Q: What does HSE06 on r2SCAN geometries give for an O atom (bonded to 1 In, 1 Ga and 2 Zn; to 1 In, 1 Ga and 1 Zn without the defect; 2.92 Å from the defect) at an O vacancy (charge 0; the missing O was bonded to 1 In, 1 Ga and 2 Zn; nearest metals Ga at 1.5 Å, Zn at 1.8 Å, In at 2.3 Å, Zn at 2.6 Å and Ga at 3.4 Å) in non-crystalline InGaZnO₄ formed by cooling at 270 kelvin per picosecond (remark: such values missed their lab check; a learned potential made the glass; the structure isn't a minimum in HSE06; includes a lasting rearrangement of the glass)?
A: The C_Q(¹⁷O) is -2.05 MHz.